DFT results

- cyclo[C(CHC)CHCHCHCHCH]_ad + O_ad → cyclo[C(CHC)CHCCHCHCH]_ad + OH_ad on the (10-11) surface of Ru: harmonic transition-state theory on optB88-vdW//rev-vdW-DF2 (remark: the same calculation in rev-vdW-DF2 missed its lab check on barriers; close to its periodic image, so may depend on the cell's size) log10 of the forward rate constant in s⁻¹ (200 °C, per site at unit coverages) -5.7, log10 of the forward rate constant in s⁻¹ (300 °C, per site at unit coverages) -2.4, log10 of the forward rate constant in s⁻¹ (400 °C, per site at unit coverages) -0.1, log10 of the backward rate constant in s⁻¹ (300 °C, per site at unit coverages) 4.7
- MoOI₃* dissociation to MoOI₂* + I* on Si/Mo(110) with 14.3 Si atoms/nm², lateral cell area: 1.12 nm²: harmonic transition-state theory on r²SCAN+rVV10//rev-vdW-DF2 (remark: the same calculation in rev-vdW-DF2 missed its lab check on clean surfaces' barriers) log10 of the forward rate constant in s⁻¹ (200 °C) 6.7, log10 of the forward rate constant in s⁻¹ (300 °C) 7.7, log10 of the forward rate constant in s⁻¹ (400 °C) 8.3